First-principles data

Cs$_2$SeBr$_6$ (cesium hexabromoselenate) (#225), +2.4% uniaxial strain along [111]
functional: DFT-PBEsol
energy relative to the unstrained cell: 1.026 meV/atom
uniaxial stress, positive in tension: 0.427 GPa

CaPtCdSn (#38), -3% biaxial strain in the (010) plane
functional: MACE-MPA-0 (machine-learned potential)
energy relative to the unstrained cell: 11.27 meV/atom
mean in-plane stress, positive in tension: -2.839 GPa

SiO$_2$ (silicon dioxide) (#64), +0.5% uniaxial strain along [010]
functional: BKS (force field)
energy relative to the unstrained cell: 0.080 meV/atom
uniaxial stress, positive in tension: 0.314 GPa

FeNiSi$_2$ (#31), -4.5% biaxial strain in the (001) plane, other dimensions held
functional: DFT-PBEsol
energy relative to the unstrained cell: 79.72 meV/atom
mean in-plane stress, positive in tension: -26.96 GPa

Mg3Zn2O5 (R-3m), -3% uniaxial strain along [1-100], other dimensions held
functional: rigid-ion Morse (force field)
energy relative to the unstrained cell: 8.947 meV/atom
uniaxial stress, positive in tension: -10.58 GPa

Ti6AlSiC4 (P-6m2), +1% biaxial strain in the (0001) plane
functional: PET-OMAD-S (machine-learned potential)
energy relative to the unstrained cell: 2.733 meV/atom
mean in-plane stress, positive in tension: 3.551 GPa

Ti$_2$W$_3$ (#69), -2.25% biaxial strain in the (010) plane
functional: EAM (force field)
energy relative to the unstrained cell: 22.58 meV/atom
mean in-plane stress, positive in tension: -10.13 GPa

NbS$_2$Cl$_2$ (#12), -1.6% uniaxial strain along [100]
functional: PBE+D3(BJ)
energy relative to the unstrained cell: 1.499 meV/atom
uniaxial stress, positive in tension: -1.106 GPa

AgCo$_7$O$_8$ (#166), -1.5% uniaxial strain along [0001]
functional: CHGNet 0.3.0 (machine-learned potential)
remark: doubtful: it relaxed to a cell whose proportions differ from the given one's by over 8%
energy relative to the unstrained cell: 0.446 meV/atom
uniaxial stress, positive in tension: -0.985 GPa

Cu4Zn4AsP3 (P-43m), -1.5% biaxial strain in the (001) plane
functional: DFT-PBE
remark: doubtful
energy relative to the unstrained cell: 1.822 meV/atom

KNaI$_2$ (#166), -3% biaxial strain in the (0001) plane
functional: DFT-r2SCAN
energy relative to the unstrained cell: 5.365 meV/atom
mean in-plane stress, positive in tension: -0.770 GPa

Mg$_6$O$_5$S (#10), -1.5% uniaxial strain along [010]
functional: DFT-PBEsol
energy relative to the unstrained cell: 1.960 meV/atom
uniaxial stress, positive in tension: -3.760 GPa

HfZr3O8 (Amm2), -1.5% biaxial strain in the (001) plane
functional: DFT-PBEsol
energy relative to the unstrained cell: 9.664 meV/atom
mean in-plane stress, positive in tension: -9.138 GPa

As$_4$S$_4$TeSe (#44), -3% uniaxial strain along [100]
functional: PET-MAD-S 1.6+D3(BJ) (machine-learned potential)
energy relative to the unstrained cell: 5.533 meV/atom
uniaxial stress, positive in tension: -2.250 GPa

MgZnSiO$_4$ (#74), +1.2% uniaxial strain along [010]
functional: MACE-MPA-0 (machine-learned potential)
energy relative to the unstrained cell: 0.863 meV/atom
uniaxial stress, positive in tension: 2.339 GPa

PI3 (R-3), -1% uniaxial strain along [1-100]
functional: rev-vdW-DF2
energy relative to the unstrained cell: 0.308 meV/atom
uniaxial stress, positive in tension: -0.227 GPa

gamma-silicon nitride, -1.5% biaxial strain in the (001) plane
functional: non-SCC DFTB (tight binding)
energy relative to the unstrained cell: -6.396 meV/atom
mean in-plane stress, positive in tension: 3.796 GPa

Mg$_4$Se$_3$Te (#156), +0.8% uniaxial strain along [1-100]
functional: PET-MAD-S 1.6 (machine-learned potential)
energy relative to the unstrained cell: 0.238 meV/atom
uniaxial stress, positive in tension: 0.353 GPa

Rb2NiTe2 (Immm), -1% uniaxial strain along [010]
functional: MACE-MPA-0 (machine-learned potential)
energy relative to the unstrained cell: 0.263 meV/atom
uniaxial stress, positive in tension: -0.240 GPa

Cs$_4$H$_4$Se$_3$SO$_{16}$ (#1), +4.5% shear strain between [100] and [010]
functional: DFT-PBEsol
energy relative to the unstrained cell: 0.484 meV/atom
shear stress: 0.198 GPa

GaAl$_3$N$_4$ (#6), -2% uniaxial strain along [100]
functional: PET-MAD-S 1.6 (machine-learned potential)
energy relative to the unstrained cell: 4.401 meV/atom
uniaxial stress, positive in tension: -6.504 GPa

Hf$_2$RuNi (#123), +2% biaxial strain in the (001) plane
functional: DFT-PBE
remark: doubtful
energy relative to the unstrained cell: 11.84 meV/atom

CdHgZn$_2$S$_4$ (#156), -1.2% biaxial strain in the (0001) plane
functional: Stillinger-Weber (force field)
energy relative to the unstrained cell: 2.887 meV/atom
mean in-plane stress, positive in tension: -1.736 GPa

GeSi$_2$ (#44), +0.8% biaxial strain in the (001) plane
functional: Tersoff (force field)
energy relative to the unstrained cell: 1.228 meV/atom
mean in-plane stress, positive in tension: 1.167 GPa